Within DFT (LDA), monoclinic Hf0.5Zr0.5O2, space group P21/c, with Ti substituted on 6.25% of the cation sublattice (epitaxially strained to the (111) plane of the polar phase at +3% biaxial strain, in its own lowest-energy orientation, single Hf15Zr15Ti2O64 SQS) (remark: not checked against measurements) is found to have a relative energy with respect to the ferroelectric Pca2_1 film of -50.7 meV per formula unit.
silicon in place of carbon close to where SiO2 meets the polar surfaces of the 4H polytype of SiC (in 4H-SiC, 6.4 Å from Si-face SiO2/4H-SiC(0001) interface 1, site coordinated by 4 Si) was studied in TASK (remark: one site in one model; one charge is only metastable; the same calculation in HSE06 missed its lab check), where its Fermi level above the 4H-SiC VBM at which charge states +2 and +1 have equal formation energy equals -0.40 eV.
CCC(ads) → C2(ads) + C(ads) on Al-terminated RuAl(100) was studied in rev-vdW-DF2 (remark: not checked against measurements), where its reaction energy E_rxn, non-interacting separate adsorbates equals 0.07 eV.
the gas-phase reaction ZnCl2 → ZnCl + Cl was studied in r2SCAN-D4//PBE0-D3(BJ), where its bond dissociation enthalpy at 298 K equals 426.3 kJ/mol.
Within LAK on r2SCAN geometries, a Zn atom (bonded to 3 O; to 4 O without the defect; 1.67 Å from the defect) at an O vacancy (charge 0; the missing O was bonded to 1 Ga and 2 Zn; nearest metals Ga at 1.5 Å, Zn at 1.7 Å, Zn at 1.9 Å, Ga at 2.7 Å and Ga at 2.7 Å) in a-InGaZnO4 model prepared by cooling at 270 K/ps (remark: such values missed their lab check; a learned potential made the glass; includes a lasting rearrangement of the glass) is found to have a ⁶⁷Zn quadrupole coupling C_Q (eQV_zz/h) of 14.5 MHz.
The reaction MoCl5 → MoCl4* + Cl* at a full inhibitor layer of imidazole (bound by imidazole → C3H3N2* + ½ H2; 5.9 per nm²) on Mo(110) (clean surface) (surface cell area 1.54 nm², p = 10 Pa) was studied in transition-state theory on r2SCAN+rVV10 (remark: not checked against measurements; each molecule is taken to wait as the bound ion; the adsorbed precursor is ionized, so this holds only at about one per cell; with estimated vibrations), where its kB T² d ln k/dT for the reaction from the adsorbed state at 400 °C equals 1.79 eV, its log₁₀ of the Arrhenius prefactor for the surface reaction starting from the adsorbed state, in s⁻¹, at 400 °C equals 12.0, its log10 of the surface reaction rate constant relative to the adsorbed state, k in s⁻¹, T = 400 °C equals -1.4 and its log10(forward TOF / s⁻¹) at 400 °C, without the back reaction equals -1.4.
Within r2SCAN-D4//ωB97X-D3(BJ), the gas-phase dissociative electron attachment e⁻ + GeH2(OMe)2 → GeH2(OMe) + OCH3⁻ (remark: not checked against measurements) is found to have a 0 K thermochemical threshold energy of 2.21 eV.
Within transition-state theory on rev-vdW-DF2//r2SCAN+rVV10, the reaction N-H* + HfCl4 → N-HfCl3* + HCl at a full inhibitor layer of pivalic acid (bound by tBuCOOH + NH2* → C5H9O2* + NH3; 3.4 per nm²) on a-Si3N4 with 4.3 NH2/nm² and 4.3 NH/nm² (surface cell area 1.16 nm², p = 10 Pa) (remark: not checked against measurements; from a constrained structure, not a true saddle; its edge-sharing tetrahedra may be unusually reactive; one patch of a glass that a learned potential made; the final products' energy is unknown; the slab has a lower form; with estimated vibrations) is found to have a base-10 logarithm of the per-site net rate in s⁻¹ at 150 °C, assuming no competing reactions of -43.1, a base-10 logarithm of the per-site net rate in s⁻¹ at 250 °C, assuming no competing reactions of -35.2 and a base-10 logarithm of the per-site net rate in s⁻¹ at 350 °C, assuming no competing reactions of -29.8.
Within B2GP-PLYP-D3(BJ)//ωB97X-D3(BJ), gaseous SeMe(vinyl) (name: methyl(vinyl)selenium) (remark: not checked against measurements) is found to have a vertical IE of 8.15 eV and an IE_ad of 8.02 eV.
The reaction Al-O + H2 → Al-H + H-O of one molecule with one Al-O bond in glassy Al2O3 (attack on the Al of an AlO4 unit at one 1.72 Å bond chosen for a low saddle point, leaving O shared by 3 Al at 127° and 148° to that bond) was studied in r2SCAN+rVV10 (remark: this method missed its lab check on reaction energies; a learned potential made the glass; other bonds change too; the search is unsure in glasses with a metal; the attacked bond doesn't fully break; includes a lasting rearrangement of the glass), where its Gibbs free energy of reaction at 25 °C with each gas at 1 bar equals 1.31 eV, its Gibbs free energy of reaction at 400 °C with each gas at 1 bar equals 1.80 eV and its Gibbs free energy of reaction at 900 °C with each gas at 1 bar equals 2.47 eV.
Within ωB97M-V/SMD//B3LYP-D4, the reaction of HF with Si(OH)3–OSi(OH)F2 (model compound for SiO2) that cleaves the Si–O linkage in aqueous solution (extra explicit waters: 3, etchant: 1 M, mechanism: associative) (remark: this method missed its lab check) is found to have a gas-phase electronic energy component of the Gibbs free energy of activation at 25 °C of 10.9 kJ/mol, an implicit solvation term in ΔG‡ (25 °C) of -41.0 kJ/mol, a ZPE contribution to ΔG‡ at 25 °C of 11.0 kJ/mol, a thermal correction to ΔH‡ at 25 °C (ZPE not included) of -4.0 kJ/mol and an activation entropy term −TΔS‡ at 25 °C of 60.1 kJ/mol.
an N dangling bond (backed by two Si) near the interface of nitrided SiO2 on Si(110) (0.3 Å into the amorphous SiO2 from interface 2, total charge 0, reaction: N• + H2 → N-H + H) was studied in r2SCAN+rVV10 + transition-state theory with a kT/h prefactor (remark: one path at one site in one model; the released atom ends up bonded, not free; not checked against measurements), where its log10 kf (kf in s⁻¹, ZPE-corrected) at 125 °C equals 6.4, its log10 kf (kf in s⁻¹, ZPE-corrected) at 400 °C equals 9.3, its log10 of the backward rate constant in s⁻¹, including ZPE correction, at 125 °C equals -3.3 and its log10 of the backward rate constant in s⁻¹, including ZPE correction, at 400 °C equals 3.5.
Within PBEsol ΔSCF on r2SCAN+rVV10 geometries, a Cl atom (in Cl3Hf; bonded to Hf; accepting an H bond from N; one of 2 alike) of the adsorbed product of the step N-H* + HfCl4 → N-HfCl3* + HCl on aminated m-HfO2(001) with 3.8 bridging NH2/nm² and 3.8 bridging OH/nm² (adsorption density 0.95 nm⁻²) (remark: not checked against measurements; the surface is metastable, as it has a lower form; the product may have lower forms) is found to have a chemical shift ΔEb of the chlorine 2p3/2 binding energy relative to chlorine bonded to hafnium in HfCl4 vapour of -3.40 eV.
Within HSE06 ΔSCF on r2SCAN geometries, an O atom (neighbours Ga at 1.86 Å (which has 5 O), In at 2.08 Å (5 O), In at 2.08 Å (5 O)) in amorphous In-Ga-Zn oxide (In:Ga:Zn = 1:2:1) (defect-free, quenched sample 2) (remark: not checked against measurements; a learned potential made the glass) is found to have an O 1s core-level shift (CLS) from the mean O binding energy in the pristine film of -0.37 eV.
the gas-phase reaction GeH3(NEt2) → GeH3(NHEt) + C2H4 was studied in transition-state theory on r2SCAN-D4//PBE0-D3(BJ) (remark: not checked against measurements), where its lg(k∞/s⁻¹) at T = 200 °C equals -15.1, its lg(k∞/s⁻¹) at T = 300 °C equals -10.1 and its lg(k∞/s⁻¹) at T = 400 °C equals -6.6.
Within r2SCAN+rVV10//rev-vdW-DF2, solid Mo(C4H6F3O)4O (C4H6F3O has SMILES CC(C)([O-])C(F)(F)F) (molecular crystal, space group P-1, hypothetical packing copied from the W analogue) (remark: the same calculation in rev-vdW-DF2 missed its lab check on differences between like compounds; melting and decomposition are ignored; a very soft mode may overstate the entropy and pressure) is found to have a common logarithm of the equilibrium vapor pressure in Pa at 25 °C of -6.4, a common logarithm of the equilibrium vapor pressure in Pa at 75 °C of -3.0, a common logarithm of the equilibrium vapor pressure in Pa at 125 °C of -0.4, a common logarithm of the equilibrium vapor pressure in Pa at 175 °C of 1.6 and a subl. temp. (VP = 1 mmHg) of 464 K.
Within harmonic transition-state theory on RPBE//rev-vdW-DF2, CCHCHCHCH(C)O(ads) → CCHCCHCH(C)O(ads) + H(ads) on the Ru(10-15) surface is found to have a log10(k1/s⁻¹), forward step, T = 200 °C of -1.0, a log10(k1/s⁻¹), forward step, T = 300 °C of 1.6, a log10(k1/s⁻¹), forward step, T = 400 °C of 3.4 and a 300 °C reverse rate constant per site at unit coverages, log10(k/s⁻¹) of 5.3.
CHCHC(ads) → CHC(ads) + CH(ads) on δ-Ni2Si(100) with Ni termination, axes b < a < c was studied in rev-vdW-DF2 (remark: not checked against measurements), where its reaction energy E_rxn, non-interacting separate adsorbates equals 1.14 eV.
Within r2SCAN+rVV10, one Rh atom on free-standing monolayer 1H-MoS2 with a 21.8° tilt boundary of pentagons and heptagons, with S-S bonds (at its deepest site) (remark: the spin state depends on the k-mesh) is found to have a site-projected moment of Rh (Hirshfeld scheme) of 0.00 μB and a net spin moment of 3 μB.
Interstitial N in zinc-blende GaAs [F-43m] (charge 0, spin 1/2, about C2v symmetry, nucleus: Ga with 4 As at 2.43 to 2.45 Å, 5.8 Å from the atom with the most spin, mean of 4 alike) was studied in DFT-HSE06 (remark: the isotropic part lacks core polarization), where its gallium-69 contact hyperfine constant equals 21.4 MHz and its Ga-69 dipolar hyperfine constant A_dip (A∥ = A_iso + 2A_dip) equals 2.53 MHz.
Within ωB97M-V//ωB97X-D3(BJ), the gas-phase dissociative ionization e⁻ + AlMePh → AlPh⁺ + CH3 + 2 e⁻ (remark: not checked against measurements) is found to have a 0 K thermochemical threshold energy of 9.34 eV.
CH3N(CH3)CH2CHN(CH3)CH3 transfer from adsorbed Co(CH3N(CH3)CH2CHN(CH3)CH3)Cl2 to the Si-terminated CoSi2(111) surface to leave adsorbed CoCl2 was studied in harmonic transition-state theory on r2SCAN+rVV10//rev-vdW-DF2 (remark: the same calculation in rev-vdW-DF2 missed its lab check on barriers; a bond is so stretched that an adsorbate may be little more than its pieces; the barrier may be far too high, as the path may not begin at the reactant's lowest pose; no saddle was found on the path), where its log10(k1/s⁻¹), forward step, T = 200 °C equals 4.0, its log10(k1/s⁻¹), forward step, T = 300 °C equals 5.7 and its log10(k1/s⁻¹), forward step, T = 400 °C equals 6.9.
an adsorbed Al atom on the mixed Al–Sc termination of L1_2-ordered Al3Sc(211) (most stable termination, unreconstructed) was studied in DFT-PBEsol (remark: the same calculation in r2SCAN missed its lab check on pure metals' adatoms), where its diffusion barrier Em along [01-1] equals 0.66 eV, its diffusion activation energy Q = E_f + Em along [01-1], stoichiometric crystal at 300 °C equals 0.94 eV, its Em (⊥ [01-1]) equals 1.31 eV, its sum of formation and migration energies for diffusion across [01-1], stoichiometric composition at 300 °C equals 1.59 eV and its ΔE_mig (⊥ [01-1], relative to lowest metastable state on path) equals 1.17 eV.
Within BEEF-vdW on rescaled rev-vdW-DF2 geometries, O_Si in TiSi(210) (Si/Ti-terminated, site depth 0.7 Å) (axes b < c < a, O relaxes off the site) (remark: the same calculation in rev-vdW-DF2 missed its lab check on pure metals) is found to have an incorporation energy of O in place of Si (vs. gaseous H2O less H2 for O, crystalline Si for the removed atom) of 0.26 eV and a segregation energy E_seg with respect to the same type of site at a depth of 5.0 Å (negative if this site is favoured) of -0.50 eV.
Within DFT-HSE06, B on Si's site in alpha-quartz SiO2 [P3221] (charge 0, spin 1/2, about C1 symmetry, nucleus: Si with 4 O at 1.61 Å, 4.14 Å from the atom with the most spin) is found to have a net spin within the atom's Voronoi cell of 0.000 electrons.
the second intermediate in the aqueous cleavage of the Si-N bond of SiF2-NH in the ring SiF2NH(SiH2NH)2 (a cluster model of silicon nitride) by acid hydrolysis with H3O⁺ (3 further explicit waters, etchant at 1 mol/L, associative path; at this point: adduct) was studied in ωB97M-V/SMD//B3LYP-D4, where its Si-N Wiberg bond order (bond to the leaving group) equals 0.72, its intrinsic atomic orbital (IAO) charge on the Si center equals 1.88 e, its IAO-derived partial atomic charge on the N being displaced equals -1.18 e and its Si-O WBO (newly formed bond) equals 0.68.
Within DFT-HSE06, V_ZnH_2 near the interface of amorphous Al2O3 on amorphous InGaZn4O7 (2.4 Å deep in a-InGaZn4O7, measured from interface 1) (remark: one site in one model; includes a wider rearrangement of the stack; not checked against measurements) is found to have an E_bind (>0 if bound) with respect to 2 separate H_i at 6.9 Å inside a-InGaZn4O7, EF at the a-InGaZn4O7 valence-band maximum of -0.10 eV, an energy gained by binding 2 separate interstitial H atoms from 6.9 Å into a-InGaZn4O7 (positive if bound), EF at the middle of the a-InGaZn4O7 band gap of 0.91 eV and a binding energy (positive if bound) relative to 2 separate atoms of interstitial H 6.9 Å into the amorphous InGaZn4O7, Fermi level at the CBM of amorphous InGaZn4O7 of 0.91 eV.
Within LAK on r2SCAN geometries, an O atom (bonded to 1 In and 2 Ga; to 2 Ga without the defect; 2.44 Å from the defect) at interstitial H (charge -1; as H on metal; nearest metals Ga at 1.8 Å, In at 1.9 Å, In at 2.7 Å, Ga at 2.9 Å and Ga at 3.4 Å) in amorphous In-Ga oxide (In:Ga = 1:2) (remark: such values missed their lab check; a learned potential made the glass; usually not the lowest form at this charge; the sign means little, as η is near 1) is found to have an electric quadrupole coupling constant C_Q of the O-17 nucleus of 4.49 MHz.
the gas-phase dissociative ionization e⁻ + AlBr3(NHMe2) → AlBr3 + HNMe2⁺ + 2 e⁻ was studied in ωB97M-V//ωB97X-D3(BJ) (remark: not checked against measurements), where its 0 K thermochemical threshold energy equals 10.02 eV.
an isolated pair of neutral N and Ne atoms (lowest electronic state found, relative to the separate atoms) was studied in scalar-relativistic CCSD(T) (remark: not checked against measurements), where its interaction energy at a separation of 0.07 Å equals 9171.3 eV, its interaction energy at a separation of 0.1 Å equals 5468.1 eV, its interaction energy at a separation of 0.125 Å equals 3836.9 eV, its interaction energy at a separation of 0.15 Å equals 2817.8 eV, its interaction energy at a separation of 0.2 Å equals 1683.9 eV and its interaction energy at a separation of 0.25 Å equals 1114.0 eV.
The O_i-Si_Y associate in C-type Y2O3 (charge +1, on the Y site with 6 O at 2.25 to 2.33 Å, atom: O with 1 O at 1.47 Å, 1 Si at 1.75 Å and 2 Y at 2.62 to 2.82 Å, part of the defect) was studied in r2SCAN ΔSCF (remark: such values missed their lab check), where its O 1s core-electron binding energy shift (ΔCEBE) relative to the pristine lattice equals 3.83 eV, its initial-state O 1s binding-energy shift with respect to the pristine crystal equals 3.51 eV and its final-state contribution to the O 1s core-level shift relative to the perfect crystal equals 0.32 eV.
AlMe3 adsorbed on AlN(10-10), with one NH2 on each top Al and one H on each top N (molecular adsorption, coverage 1.08 nm⁻²) was studied in r2SCAN+rVV10 (remark: not checked against measurements), where its adsorption energy referenced to half a gas-phase Al2Me6 dimer equals -0.91 eV.